Compound  Space group  Case  Method  Remark  Result
tetragonal (P42/nmc) Hf0.5Zr0.5O2 with Y on 6.25% of the cation sites and compensating vacancies on 1.56% of the O sites  -  clamped to the polar phase's (001) plane at -1% biaxial strain, in its own lowest orientation, one quasi-random Hf15Zr15Y2O63 cell  r²SCAN+rVV10  -  mean Born dynamical charge of Y 3.98 e; mean Born dynamical charge of Hf 5.27 e; mean Born dynamical charge of Zr 5.38 e; mean Born dynamical charge of O -2.66 e
a-InGaZnO₄ obtained at a quenching rate of 270 K ps⁻¹  -  Ga atom (bonded to 4 O; 3.93 Å from the defect) at interstitial H (charge +1; as a hydroxyl; nearest metals Zn at 2.3 Å, Zn at 2.4 Å, Ga at 2.5 Å, Ga at 2.8 Å and In at 3.2 Å)  LAK on r²SCAN geometries  such values missed their lab check; a learned potential made the glass  C_Q(⁷¹Ga) -21.6 MHz
first transition state in the aqueous oxidation of the Si-H bond of SiH(SiH3)2-H (a cluster model of silicon) by H2O2 with F⁻  -  3 further explicit waters, etchant at 1 mol/L, its parts already together, multistep oxidation; at this point: Si-F forms  B3LYP-D4/C-PCM  -  Si(central)–H(leaving) bond length 1.484 Å; magnitude of the imaginary frequency ν‡ 112 cm-1; forming Si–F bond distance 2.219 Å; bond angle between the attacking and departing groups 80 °
diamond cubic silicon  Fd3̄m  substitutional Ge atom neighboring interstitial C (Ge_Si–Cᵢ), charge +1, spin 1/2, about Cs symmetry, nucleus: Si with 4 Si at 2.29 to 2.36 Å, 3.39 Å from the atom with the most spin, mean of 2 alike  HSE06  sensitive to the k-mesh; rough, as it's sensitive to the k-mesh; the isotropic part lacks core polarization  isotropic ²⁹Si hyperfine parameter A_iso -33.1 MHz; axial spin-dipolar term b of the ²⁹Si A-tensor (A∥ = a_iso + 2b) -5.97 MHz
reaction Ti(CH3CH(CH3)O)3(CH3C(CH3)O)* → Ti(CH3CH(CH3)O)3* + CH3C(CH3)O* on Al-terminated Al3Ti(110)  -  -  harmonic transition-state theory on r²SCAN+rVV10//rev-vdW-DF2  the same calculation in rev-vdW-DF2 missed its lab check on barriers  log10 of the forward rate coefficient in s⁻¹ at 200 °C 1.5; log10 of the forward rate coefficient in s⁻¹ at 300 °C 3.6; log10 of the forward rate coefficient in s⁻¹ at 400 °C 5.1; log10 of the site-normalized backward rate constant in s⁻¹ at unit coverages, 300 °C 7.2
Mo/Si-terminated tetragonal MoSi₂(110) surface with an adsorbed NO layer  -  1.25 nm² cell  r²SCAN+rVV10//rev-vdW-DF2  not checked against measurements; the surface itself rearranges  integral adsorption energy per adsorbate at 12.0 nm⁻² (negative if bound) -1.62 eV
polar orthorhombic (Pca21) ZrO₂ with La on 6.25% of the cation sites and Ta on 6.25% of the cation sites  -  (001) film at +2% biaxial strain, one quasi-random Zr28La2Ta2O64 cell  PBEsol  not checked against measurements  unit-cell dimension a 5.382 Å; lattice constant b 5.188 Å; lattice parameter c 5.042 Å
amorphous In-Ga oxide (In:Ga = 1:2)  -  O atom (of a hydroxyl; neighbours In at 2.11 Å (which has 6 O), In at 2.24 Å (5 O); H at 0.976 Å; 0.98 Å from the defect) at interstitial H (charge -1; as a hydroxyl; nearest metals In at 2.6 Å, In at 2.7 Å, Ga at 2.9 Å, Ga at 3.0 Å and Ga at 3.2 Å)  HSE06 on r²SCAN geometries  such values missed their lab check; a learned potential made the glass; metals trap two of the electrons, and in HSE06 such forms are almost never as stable as charge +1; includes a lasting rearrangement of the glass; the sign means little, as η is near 1  NQCC C_Q for ¹⁷O 6.23 MHz; quadrupolar asymmetry 0.85
gas-phase reaction AsMe2(NHtBu) → AsMe2 + NHtBu  -  -  CCSD(T)//PBE0-D3(BJ)  not checked against measurements  BDE at 298 K 268.4 kJ/mol
amorphous SiO₂ sandwiched between TiN(001) electrodes with 1.7 additional O atoms/nm²  -  Ti atom (bonded to 5 N at 2.06 to 2.17 Å and 1 H at 2.09 Å; bonded to the added H; in the electrode's outer plane) at interstitial H (2.0 Å into the amorphous SiO2 from the electrode's outer plane) in a stack  r²SCAN ΔSCF  atoms' shifts narrowly missed their lab check; one small model of the interface  Ti 2p BE shift vs. the same atom without the defect 0.18 eV
β-phase Si₃N₄(0001) with surface group densities of 6.0 nm⁻² (NH₂) and 6.0 nm⁻² (NH)  -  reaction N-H* + Mo(NtBu)2(NMe2)2 → N-Mo(NtBu)2(NMe2)* + HNMe2 (first ligand exchange), 1.50 nm² cell  rev-vdW-DF2//r²SCAN+rVV10  not checked against measurements  E_ads of the unreacted molecule (negative = bound) -0.65 eV; net reaction energy including product desorption, from separated reactants to separated products -0.52 eV; reaction energy from separated reactants to adsorbed products, before desorption -0.26 eV
amorphous In-Ga-Zn-O (In:Ga:Zn = 4:2:3)  -  O atom (bonded to 3 In and 1 Zn; 3.93 Å from the defect) at interstitial H (charge -1; as a hydroxyl; nearest metals In at 2.6 Å, In at 2.7 Å, In at 3.0 Å, Zn at 3.0 Å and In at 3.2 Å)  HSE06 on r²SCAN geometries  such values missed their lab check; a learned potential made the glass; metals trap two of the electrons, and in HSE06 such forms are almost never as stable as charge +1; the sign means little, as η is near 1  NQCC C_Q for ¹⁷O 2.16 MHz
gaseous SeCl(NHtBu)  -  -  PBE0-D3(BJ)  -  electric dipole moment 3.19 D; ε_HOMO -6.53 eV; calculated HOMO–LUMO gap 4.87 eV; zero-point vibrational correction 367.8 kJ/mol; standard-state entropy at 298 K 409 J/(mol K); wavenumber of the strongest IR-active mode in the harmonic approximation 584 cm-1
B/P co-doped amorphous silica (3 B and 2 P per 14 Si, Si₂₈B₆P₄O₇₅ supercell)  -  reaction Si-O + H2O → Si-OH + H-O of one molecule with one Si-O bond, at one 1.64 Å bond picked as typical, with the attacked Si bonded to 4 O, and the leaving O to 2 Si at an angle of 128° to the bond  r²SCAN+rVV10  this method missed its lab check on reaction energies; the glass is a bond-switching model  product-state energy with the free molecule plus empty glass as the zero of energy (negative = more stable) 0.03 eV
Al3 Ni2  P3̄m1  Ni interstitial (Niᵢ)  LAK + defect scattering theory  not checked against measurements  orientationally averaged specific residual resistivity (dilute limit) 9.98 μΩ cm per at.%
interstitial H in a stack of orthorhombic Hf0.5Zr0.5O2 between W(001) electrodes with 6.0 more O per nm²  -  3.1 Å inside the electrode from interface 2, 7.5×10¹³ per cm²  PBEsol  one site in one model; not checked against measurements  defect formation energy, EF set by the metal electrode, μ from the total energy of the H₂ molecule 0.46 eV
third intermediate in the aqueous cleavage of the Si-O bond of SiF3-OSi(OH)3 (a cluster model of SiO2) by acid hydrolysis with H3O⁺  -  3 further explicit waters, etchant at 1 mol/L, associative path; at this point: adduct  ωB97M-V/SMD//B3LYP-D4  -  Wiberg bond index (WBI) for the Si-O bond to the departing group 0.38; partial charge on the central Si from IAO population analysis 2.05 e; leaving-oxygen IAO charge -0.85 e
gas-phase dissociative ionization e⁻ + ZrCl2(OiPr) → ZrCl(OiPr)⁺ + Cl + 2 e⁻  -  -  B2GP-PLYP-D3(BJ)//ωB97X-D3(BJ)  not checked against measurements  thermodynamic energy threshold E_thr at 0 K 11.67 eV
aqueous cleavage of the Ge-Ge bond of GeH2(GeH3)-GeH3 (a cluster model of germanium) by HF with acetic acid  -  3 further explicit waters, etchant at 1 mol/L, its parts already together, direct path with no adduct  r²SCAN-D4/SMD//B3LYP-D4  this method missed its lab check; the change with temperature is unreliable; ωB97M-V's barriers for Ge and SiGe are far above those from measured etch rates  decadic logarithm of the Eyring–Polanyi rate per bond in s⁻¹ at 80 °C with the pre-formed etchant complex at 1 mol dm⁻³ -11.1
overall reaction TaI₅(g) + (13/4) SiH₂Cl₂(g) = TaSi₂(s) + (5/4) SiI₄(g) + (13/2) HCl(g)  -  -  r²SCAN+rVV10//rev-vdW-DF2  this method missed its lab check, putting depositions too far uphill  ZPE-uncorrected reaction energy (electronic energies only) 3.71 eV; reaction Gibbs energy at 200 °C with all gaseous species at partial pressures of 1 bar 1.67 eV; reaction Gibbs energy at 300 °C with all gaseous species at partial pressures of 1 bar 1.27 eV; reaction Gibbs energy at 400 °C with all gaseous species at partial pressures of 1 bar 0.87 eV
gas-phase dissociation GaHMeCl → GaHCl + CH3  -  -  CCSD(T)//ωB97X-D3(BJ)  not checked against measurements  energy required to break the bond at T = 0 K 3.23 eV
O vacancy with added S near the amorphous Al₂O₃/amorphous InGaZnO₄ interface  -  6.4 Å into the amorphous InGaZnO4 from interface 1  r²SCAN  one site in one model; one charge is only metastable; the glass itself may hold the carrier; its depth differs with its charge; the same calculation in HSE06 missed its lab check  E(+2/+1) − EV, with EV of amorphous InGaZnO₄ 2.04 eV
bare Cu(110)  -  reaction BuSH → SH* + C4H9* (BuSH = butanethiol), 1.08 nm² cell, gas at 10 Pa  transition-state theory on optB88-vdW//r²SCAN+rVV10  r2SCAN+rVV10 missed its lab check on sticking probabilities; with estimated vibrations  log10[k(250 °C)/s⁻¹] for the adsorbed precursor state reacting 3.4
the reaction CoCl2* + H* → CoCl* + HCl* on Si-terminated CoSi2(111)  -  -  RPBE//rev-vdW-DF2  this method puts whole depositions too far uphill  reaction energy with each species adsorbed separately 0.76 eV
wurtzite GaN with 16.7% In on the cation sublattice  -  (0001) film at -1% biaxial strain, one quasi-random Ga40In8N48 cell  r²SCAN  not checked against measurements  ε⊥(0) relative to c at fixed strain 9.88; ε33^S (static) 11.16
W native oxide, modeled as a-WO₃ with 4.1 OH/nm²  -  full inhibitor layer of ethanol (bound by EtOH + OH* → C2H5O* + H2O), 1.46 nm² cell, 3.4 molecules per nm²  r²SCAN+rVV10  another form might fill its gaps; one patch of a glass that a learned potential made; this layer may not form  mean oxygen-tungsten bond length to the surface 1.87 Å; mean fragment charge (Bader) for the largest adsorbed piece of a molecule -0.44 e; shift in the slab cell's dipole moment on inhibitor coverage, relative to the uninhibited surface (positive end towards vacuum counted as positive) 1.05 e Å
interstitial Al in amorphous Ta₇₅Si₂₅  -  relaxed from the largest voids, mean over sites  PBEsol on r²SCAN geometries  not checked against measurements; a learned potential made the glass  solution energy relative to bulk Al 1.00 eV
amorphous SiO2 with 4.1 OH per nm²  -  bis(diethylamino)silane adsorbed on a full inhibitor layer of (dimethylamino)trimethylsilane (bound by SiMe3(NMe2) + H* → SiC3H9* + C2H7N; 2.8 per nm²), less one molecule per cell,, 1.45 nm² cell  transition-state theory on ωB97M-V//r²SCAN+rVV10  not checked against measurements; one patch of a glass that a learned potential made; the slab has a lower form; with estimated vibrations  log10 of the molecular desorption rate constant in s⁻¹ at 150 °C 10.5; log10 of the molecular desorption rate constant in s⁻¹ at 250 °C 12.1
carbon atom replacing sulfur in a free-standing 2H-WS₂ monolayer  -  -  HSE06  such values missed their lab check  ε(1−/0) − Ev 1.42 eV; Ec − ε(1−/0) 0.94 eV; ε(0/-1) vs. vacuum -4.70 eV
the gas-phase reaction AlH2(CH3) → AlH(CH3) + H  -  -  ωB97M(2)//PBE0-D3(BJ)  not checked against measurements  enthalpy of reaction at 298 K 357.4 kJ/mol
hydroxylated α-Al2O3(0001), with 15.3 bridging OH per nm²  -  surface O atom (bonded to 2 Al, and to Hf of the adsorbate; level with the adsorbate-free surface's top heavy atom; one of 3 alike) beside the adsorbed product of the step O-H* + (O)2HfCl2* → (O)3HfCl* + HCl (earlier: HfCl4 binds at O-H and loses Cl as HCl, then the grafted group loses Cl as HCl to another O-H), coverage 0.73 per nm²  r²SCAN on r²SCAN+rVV10 geometries  the product may have lower forms  Q_Bader of O (ground state) -1.44 e; final-state Bader charge of O, including the core-hole charge -0.84 e; range of initial-state O 1s core-level shifts among like atoms (max − min) 0.23 eV
the reaction IrO(CH2CHCHCH2)* → IrO* + CH2CHCHCH2* on Ir(211)  -  -  rev-vdW-DF2  the barrier may be far too high, as the path may not begin at the reactant's lowest pose  dTS(Ir-C), breaking bond 2.27 Å; transition-state imaginary-mode wavenumber with immobile slab atoms, sign dropped 128 cm-1; net Bader charge on the adsorbate in the activated complex -0.42 e; ZPE(TS) − ZPE(reactant state) -0.02 eV